Zn3BeS4 in I-42m, temperature: 300, grain: 20, mass of: Be, mass: 65.4; Boltzmann equation in r²SCAN, with Be's mass set to 65.4; share of the lattice thermal conductivity that is tunnelling between modes at 300 K by the Boltzmann equation in r2SCAN, with one element's mass changed: 0.66 %; share of the heat-carrying phonons' scattering that is by four-phonon collisions at 300 K by the Boltzmann equation in r2SCAN, with one element's mass changed: 11.8 %; free path beyond which half of the heat is carried at 300 K by the Boltzmann equation in r2SCAN, with one element's mass changed: 279.9 nm; lattice thermal conductivity along a at 300 K by the Boltzmann equation in r2SCAN, with one element's mass changed: 27.01 W/(m K); lattice thermal conductivity along b at 300 K by the Boltzmann equation in r2SCAN, with one element's mass changed: 27.01 W/(m K); lattice thermal conductivity along c at 300 K by the Boltzmann equation in r2SCAN, with one element's mass changed: 27.99 W/(m K)
Ca3In2As4 in Pnnm, (100) surface; r²SCAN+rVV10 (remark: may be polar); surface energy: 0.83 J/m2
Sc2TeO6 in P321, (10-10) surface; r2SCAN; surface energy: 1.50 J/m2
NaSbI4 in P2/c, temperature: 600, bands: hse06, carriers: holes, doping: 19; strained cells' stresses (r²SCAN+rVV10); longitudinal modulus, as AMSET was given it: 20 GPa
Sr4SeS3 in C2/m; Boltzmann equation in r²SCAN+rVV10; share of the lattice thermal conductivity that is tunnelling between modes at 300 K by the Boltzmann equation in r2SCAN: 1.99 %; ratio of the best direction's lattice thermal conductivity to the worst's at 300 K by the Boltzmann equation in r2SCAN: 1.20; lattice thermal conductivity in its worst direction at 300 K by the Boltzmann equation in r2SCAN: 6.73 W/(m K); mean width of the phonons, as a share of their frequency, at 300 K by the Boltzmann equation in r2SCAN: 1.01 %; mean lattice thermal conductivity at 300 K by the Boltzmann equation in r2SCAN: 7.46 W/(m K)
Sr3Ga2As4 in C2/c; AMSET without the carriers' screening of phonons (r²SCAN's bands fitted to HSE06's, with spin-orbit coupling); mobility of holes at 600 K by AMSET: 32 cm²/(V s); peak power factor with holes at 600 K by AMSET: 4.0 μW/(cm K²); Seebeck coefficient with 10¹⁹ holes per cm³ at 600 K by AMSET: 259 μV/K; peak figure of merit with holes at 600 K for an assumed lattice: 0.20; mobility of holes at 600 K by AMSET along the second-best axis: 18 cm²/(V s); rate at which polar phonons scatter holes in the pure crystal at 600 K: 141.4 per ps
BaInSb in Pnma, (011) surface; r²SCAN+rVV10; surface energy: 0.66 J/m2
Lu2AgHg in Fm-3m; r²SCAN+rVV10, with independent particles; film's extinction coefficient k at 365 nm: 2.00; film's refractive index n at 365 nm: 2.24
CdAlSbS in R3m; DD-RSH-CAM with spin-orbit coupling; calculated band gap: 1.04 eV
YNiGa4 in Cmcm; phonons alone in r²SCAN, at 300 K; mean free path of electrons at 300 K in r2SCAN, with any correction for spin-orbit coupling: 7.8 nm; phonon-limited resistivity at 300 K: 21.82 μΩ cm
HfSb(201) surface in P213; r2SCAN; work function: 4.08 eV
MnFeAs(20-21) surface in P-62m; r2SCAN; surface energy: 0.99 J/m2
CdAlSbTe in R3m; r²SCANh; calculated band gap: 1.93 eV
Nb3TeI7 in R3m; r²SCAN+rVV10; shear modulus: 16 GPa; Young's modulus: 41 GPa
tetradymite-type Sb2Te2S; HSE06; calculated least direct gap: 0.64 eV
Hf5C4N in C2/m; r2SCAN; shear modulus: 205 GPa; Young's modulus: 485 GPa